First-principles data

a-Si₃N₄ with 4.3 NH₂/nm² and 4.3 NH/nm², reaction N-H* + Ta(NtBu)(NMe2)3 → N-Ta(NHtBu)(NMe2)3* (Ta(NtBu)(NMe2)3 = (tert-butylimido)tris(dimethylamido)tantalum), lateral cell area 1.16 nm², under 10 Pa of gas
functional: transition-state theory on rev-vdW-DF2//r2SCAN+rVV10
remark: this method missed its lab check on sticking probabilities; crowded by its periodic images; its edge-sharing tetrahedra may be unusually reactive; one patch of a glass that a learned potential made; the slab has a lower form; with estimated vibrations
log10 of the first-order rate constant for reaction of the adsorbed species, in s⁻¹, at 250 °C: 5.6

gas-phase ion-pair formation e⁻ + GeCl3(OPh) → GeCl2(OPh)⁺ + Cl⁻ + e⁻
functional: ωB97M-V//ωB97X-D3(BJ)
remark: not checked against measurements
E_th (thermochemical, 0 K): 8.26 eV

gaseous ReI4, name: rhenium tetraiodide
functional: B2GP-PLYP-D3(BJ)//ωB97X-D3(BJ)
remark: not checked against measurements
first vertical ionization energy: 7.21 eV
first adiabatic ionization energy: 7.00 eV
adiabatic electron affinity: 3.11 eV

an isolated pair of neutral Sc and I atoms, lowest electronic state found, head-on collision, by centre-of-mass energy
functional: scalar-relativistic ωB97M-V
remark: not checked against measurements
closest-approach distance at 1000 eV: 0.611 angstrom
closest-approach distance at 3000 eV: 0.4224 angstrom